Computed values

compound; symmetry; system; functional; remark; result
Zn2SnO4 (P4122) containing 7.7×10²⁰ cm⁻³ substitutional Al on Zn sites (3.12% site fraction); -; neutral dopant in a periodic supercell, site coordinated by 6 O, undoped r2SCAN lattice parameters, without SOC; DFT (r2SCAN); not checked against measurements; "zone-folding-corrected Fermi velocity ratio v_F(doped)/v_F(undoped band) 0.99; spectral weight of the band crossing E_F after unfolding 99 %; Al contribution to the band at the Fermi level 0.4 %; wavefunction weight of the undoped band on the replaced atom at k_F 0.6 %"
clean (0001) face of Al2O3 in the alpha phase; -; "Cl atom (bonded to Al of the surface) of the adsorbed product of the step SiCl3* → SiCl2* + Cl* (earlier: Si2Cl6 dissociates at its bond to SiCl3; SiCl3 = trichlorosilyl), coverage 0.73 × 10¹⁴ cm⁻²"; r²SCAN ΔSCF on r²SCAN+rVV10 geometries; "its lab check passed, but had no case like this; the product may have lower forms"; Cl 2p3/2 binding energy (referenced to the vacuum level of the adsorbate-free surface, calibrated to one measured line) 203.66 eV
H-saturated Si(100)-(2×1) dimer surface, one H per dimer atom; -; reaction Si-H* + V(NMe2)4 → Si-V(NMe2)3* + HNMe2 (ligand exchange on a hydrogen-ended surface), surface supercell of 1.18 nm²; transition-state theory on r²SCAN+rVV10; "not checked against measurements; a lower path may exist"; "log10[k(100 °C)/s⁻¹], starting from the adsorbed state 2.5; log10[k(200 °C)/s⁻¹], starting from the adsorbed state 4.6; log10[k(300 °C)/s⁻¹], starting from the adsorbed state 6.0; log10[k(400 °C)/s⁻¹], starting from the adsorbed state 7.0"
reaction Ru(cymene)(chd)* + O* → Ru(cyclo[CH2CHCHCHCHCH])(cymene)* + OH* on Ru(0001); -; chd: 1,3-cyclohexadiene, cymene: p-cymene; harmonic transition-state theory on RPBE//rev-vdW-DF2; an adsorbate's ring lies on the surface, and has nearly left its metal; log10 of the reverse rate constant in s⁻¹ at 300 °C, per site at unit coverages -2.3
MgZnO2; Pmc21; Cl on O's site, an ordered alloy, on the 2a site with 2 Mg + 2 Zn neighbours at a mean 1.98 Å; r²SCAN with HSE06 band edges + a hydrogenic model with r²SCAN's band mass; "the host's gap may be too narrow; this method missed its lab check"; "(0/+1) thermodynamic transition level above the valence band edge 3.78 eV; (0/+1) thermodynamic transition level below the conduction band edge 0.08 eV"
adsorbate-free Ta(110) surface; -; ordered monolayer of the alcohol C10H5F17O (R-OH → RO* + ½ H2, R = 1H,1H,2H,2H-perfluorodecyl), Γ = 2.61 molecules nm⁻², 1/cell; r²SCAN+rVV10 on rev-vdW-DF2 geometries; not checked against measurements; "average reaction energy per adsorbate (uncoated surface and gas as reference, negative = favourable) -3.23 eV; work function of the bare surface 5.02 eV"
low quartz (silica); -; K interstitial defect (K_i), q = 0, S = 1/2, approximately C1 symmetry; DD-PBE0 on HSE06 geometries; this charge is never the stable one; "total potassium spin population 0.00 electrons; total oxygen spin population 0.39 electrons; total silicon spin population 0.60 electrons"
complex formation equilibrium [Ga(C2H8N2)2(H2O)2]³⁺ + C2H8N2 ⇄ [Ga(C2H8N2)3]³⁺ + 2 H2O in aqueous medium; -; ligand, in any protonation state: ethylenediamine; r²SCAN-D4/SMD//B3LYP-D4 with no outer waters; "the same calculation in ωB97M-V/SMD missed its lab check; the method's mean absolute error on like measurements is 10.1 log units"; log stability constant (log₁₀ K) at 25 °C 14.1
bare Ni(111) slab; -; "surface Ni atom (bonded to 2 H and 9 Ni; 0.1 Å above the adsorbate-free surface's top heavy atom) beside the adsorbed product of the step H2 → H* + H* (H2 dissociates at a bond to H), coverage 1.20 × 10¹⁴ cm⁻²"; PBEsol ΔSCF on r²SCAN+rVV10 geometries; "its calibration, in a metal, may not carry over; the product may have lower forms; about the mean of a spin-split line"; binding energy of the Ni 2p3/2 photoemission line (zero at the Fermi level, calibrated using one measured line) 852.06 eV
ligand-dissociation step Ir(cyclo[CCHCHCHCH])(CH2CHCHCH2)* ⟶ Ir(CH2CHCHCH2)* + cyclo[CCHCHCHCH]* at the Ir(100) surface; -; -; harmonic transition-state theory on RPBE//rev-vdW-DF2; -; log10 of the reverse rate constant in s⁻¹ at 300 °C, per site at unit coverages 8.3
amorphous oxide of In and Ga in the atomic ratio 1:5; -; "In atom (bonded to 6 O; 3.53 Å from the defect) at an O vacancy (charge 0; the missing O was bonded to 3 Ga; nearest metals Ga at 1.4 Å, Ga at 1.8 Å, Ga at 2.2 Å, Ga at 3.4 Å and Ga at 3.4 Å)"; DFT (r2SCAN); "such values missed their lab check, which had only other elements; a learned potential made the glass"; "¹¹⁵In quadrupole coupling C_Q (eQV_zz/h) 238 MHz; quadrupole asymmetry parameter η 0.84"
atomic H adsorbed on Rh(211) precovered with 9.4 CO per nm²; -; 1.07 nm² cell; rev-vdW-DF2; -; "net Bader charge of the adsorbate -0.10 e; work-function difference between the surface with and without the adsorbate 0.08 eV; highest harmonic vibrational frequency of the adsorbate 1163 cm^-1"
reaction Ni(tmeda)Cl2* + SiH3* → Ni(tmeda)Cl* + SiH3Cl* on Ni/Si-terminated NiSi(010) (axes b < a < c); -; tmeda: tetramethylethylenediamine; optB88-vdW//rev-vdW-DF2; "the same calculation in rev-vdW-DF2 missed its lab check; a pose with a barely broken bond is lower; the path may rise further; only an estimate, as no saddle converged"; activation barrier from reactants adsorbed at infinite separation 0.37 eV
amorphous In-Zn oxide (In:Zn = 1:2); -; "In atom (bonded to 6 O; 3.29 Å from the defect) at an O vacancy with two H 4.3 Å away (charge 0; as two H on metals; the missing O was bonded to 4 In; the metals nearest to the vacant site are In at 2.2 Å, In at 2.7 Å, In at 2.7 Å, In at 2.9 Å and Zn at 3.0 Å)"; HSE06 on r²SCAN geometries; "such values missed their lab check, which had only other elements; a learned potential made the glass; includes a lasting rearrangement of the glass"; ¹¹⁵In quadrupole coupling C_Q (eQV_zz/h) -234 MHz
ordered Hf0.5Zr0.5O2; Pc; Al at the Hf position paired with N at the O position (Al_Hf–N_O), polar orthorhombic phase, Hf and Zr in alternate (001) planes, charge -1, spin 1/2, on the O site with 2 Hf and 1 Zr at a mean 2.11 Å, about C1 symmetry, nucleus: Hf with 6 O at 2.02 to 2.32 Å and 1 N at 2.23 Å, 2.23 Å from the atom with the most spin; r²SCAN on HSE06 geometries; this charge is never the stable one; spin density integrated over the atom's Voronoi cell -0.008 electrons
H⁺ release from aqueous [Pt(C2HO4)(H2O)3]⁺ with elimination of H2O to form dissolved [Pt(C2O4)(H2O)2]; -; ligand, in any protonation state: oxalate; ωB97M-V/SMD//B3LYP-D4 with no outer waters and a literature proton hydration energy; "this method missed its lab check; the method's mean absolute error on like measurements is 4.1 log units"; "pKa value at 25 °C -8.8; standard Gibbs free energy change for the reaction at 25 °C -50.1 kJ/mol"
monoclinic HfO2; P21/c; S on O's site next to S on O's site, charge +2, on the O site with 3 Hf at 2.04 to 2.14 Å, atom: S with 1 S at 2.07 Å and 5 Hf at 2.42 to 3.32 Å, part of the defect; r²SCAN ΔSCF; such values missed their lab check, which had only other elements; "S 2p core-level binding energy shift relative to substitutional S on the O site in charge state 0 2.46 eV; initial-state contribution to the S 2p core-level shift relative to substitutional S on the O site in charge state 0 2.61 eV; final-state contribution to the S 2p core-level shift relative to S on the O site in charge state 0 -0.15 eV"
gaseous S(OH)(OtBu); -; name: (tert-butoxo)(hydroxo)sulfur; B2GP-PLYP-D3(BJ)//ωB97X-D3(BJ); not checked against measurements; "vertical ionization energy 8.52 eV; adiabatic ionization potential 7.87 eV; adiabatic EA with rearrangement of the anion 1.32 eV; vertical electron detachment energy of the rearranged anion 2.06 eV"
amorphous In-Ga-Zn oxide (In:Ga:Zn = 5:1:6); -; "Zn atom (neighbours O at 1.89, 1.94, 2.02 and 2.08 Å; nearest metal In at 2.90 Å), defect-free, quenched sample 6"; HSE06 ΔSCF on r²SCAN geometries; "not checked against measurements; a learned potential made the glass"; Zn 2p binding energy relative to the average for zinc in the defect-free film 0.16 eV
AlHF(a) → AlH(a) + F(a) on the Pt(111) facet; -; -; optB88-vdW//rev-vdW-DF2; this method puts whole depositions too far uphill; reaction energy with each species adsorbed separately 1.47 eV
amorphous oxide of In and Ga in the atomic ratio 3:1; -; undefected host, quenched structure no. 7; HSE06 ΔSCF on r²SCAN geometries; "such values missed their lab check; a learned potential made the glass"; "shift of the mean ΔBE (O 1s − In 3d) from its value in crystalline In2O3 -0.05 eV; Δ(ΔBE) vs. crystalline β-Ga2O3 (mean O 1s BE minus mean Ga 2p BE) -0.38 eV"
diamond-cubic Ge (Fd-3m) with 3.12% of its atoms replaced by Be (1.4×10²¹ cm⁻³); -; neutral dopants in a periodic supercell, undoped r2SCAN lattice parameters, without SOC, CBM taken at L; LAK on r²SCAN geometries; not checked against measurements; free-hole count per dopant 2
adsorbate-free RuAl(110); -; ordered monolayer of the sulfonic acid C10H5F17O3S (R-SO3H → RSO3* + ½ H2, R = 1H,1H,2H,2H-perfluorodecyl), Γ = 3.19 molecules nm⁻², 2/cell; optB88-vdW on rev-vdW-DF2 geometries; "this kind of calculation missed its lab check; r2SCAN+rVV10's magnetism here may be an artefact; such changes were mostly too negative; noisy by about 0.05 eV"; coating-induced work function change 0.52 eV
gaseous MoF5(NH2); -; name: amidopentafluoromolybdenum; binary-encounter-Bethe (BEB) theory on G0W0 levels//ωB97X-D3(BJ); not checked against measurements; "12 eV total electron ionisation (EI) cross-section 0.000570 Å²; 15 eV total electron ionisation (EI) cross-section 0.247 Å²; 20 eV total electron ionisation (EI) cross-section 2.13 Å²; 30 eV total electron ionisation (EI) cross-section 6.00 Å²; 50 eV total electron ionisation (EI) cross-section 10.1 Å²; 70 eV total electron ionisation (EI) cross-section 11.8 Å²"
amorphous Ga-Zn oxide (Ga:Zn = 1:2); -; "Ga atom (neighbours O at 1.79, 1.82 and 1.86 Å; H at 1.68 Å; nearest metal Zn at 3.17 Å; 1.68 Å from the defect) at an O vacancy holding one H (charge +1; as H on metal; the missing O was bonded to 1 Ga and 2 Zn; nearest metals Ga at 1.8 Å, Zn at 1.9 Å, Zn at 2.4 Å, Zn at 3.3 Å and Zn at 3.4 Å)"; HSE06 ΔSCF on r²SCAN geometries; "not checked against measurements; a learned potential made the glass; without the cell's charged background, about 0.2 eV higher per unit of positive charge"; Ga 2p binding energy relative to the average for gallium in the defect-free film -0.12 eV
aqueous H2O2 oxidation, with HCl participating, of the Ge–Si bond in a cluster mimicking SiGe (GeH(SiH3)2-SiH3); -; 3 more explicit waters, c(etchant) = 1 mol/L, etchant preassembled, oxidation in one step; ωB97M-V/C-PCM//B3LYP-D4; "this method missed its lab check; another saddle is lower in this method; ωB97M-V's barriers for Ge and SiGe are far above those from measured etch rates"; "ΔG‡(25 °C, largest rise from reactants or any earlier minimum) 151.5 kJ/mol; log10 of the Eyring rate constant per bond (s⁻¹) at 25 °C and 1 M preassociated etchant -13.7"
tantalum disilicide; P6_222; N bound to the Si vacancy, N with 1 Si and 2 Ta neighbors, including Si vacancy formation, chemical potentials from gaseous N2 for N and the pure element for Si; r²SCAN+rVV10 on rescaled r²SCAN geometries; not checked against measurements; "solution energy E_sol excluding zero-point energy 2.52 eV; zero-point-corrected dissolution energy (zero-point term from r²SCAN) 2.54 eV"
splitting of CHNH2* into NH2* and CH* on the NiAl(100) surface with aluminum as the outermost layer; -; -; optB88-vdW//rev-vdW-DF2; not checked against measurements; reaction energy with each species adsorbed separately -1.44 eV
a-InGaZnO (In:Ga:Zn = 2:3:1); -; "O atom (neighbours Ga at 1.84 Å (which has 4 O), Ga at 1.86 Å (4 O), In at 2.14 Å (5 O); 2.4 Å from the defect) at interstitial H (charge -1; as H on metal; nearest metals Ga at 1.9 Å, In at 1.9 Å, Ga at 3.0 Å, Ga at 3.2 Å and Ga at 3.3 Å)"; LAK ΔSCF on r²SCAN geometries; "not checked against measurements; a learned potential made the glass; usually not the lowest form at this charge; without the cell's charged background, about 0.2 eV higher per unit of positive charge"; O 1s binding energy relative to the average for oxygen in the defect-free film -0.32 eV
F-doped amorphous Ga-Zn-O (one F_O, Ga:Zn = 2:1); -; O site originally coordinated by two Ga at 1.84 and 1.88 Å and one Zn at 1.96 Å; HISS; "a learned potential made the glass; not checked against measurements; one site in one model; includes a lasting rearrangement of the glass"; "O-vacancy filling reaction energy vs. ½F2 (q_empty = 0, q_filled = +1, E_F at CBM, favorable below zero) -4.16 eV; O-vacancy filling reaction energy vs. ½F2 (q_empty = +2, q_filled = +1, E_F at CBM, favorable below zero) -6.10 eV"
La segregant at the Σ3 (112)[1-10] STGB in bcc Mo; -; substituted for the most compressed Mo atom, one solute atom per 0.73 nm² of grain boundary; DFT (r2SCAN); this method missed its lab check; E_seg relative to a substitutional site in bulk Mo (negative if bound) -0.04 eV
HNMe2 adsorbed on bare monoclinic ZrO2(001); -; associative (non-dissociative) adsorption at 0.93 nm⁻²; rev-vdW-DF2//r²SCAN+rVV10; the surface is metastable, as it has a lower form; adsorption energy, negative when adsorption is favourable -1.44 eV